Simulation summary

mBEEF gives a Ta2W(1 1 0) slab in Cmcm (9.4 Å thick) a DOS within ~0.2 eV of EF of 0.969 states/eV per atom.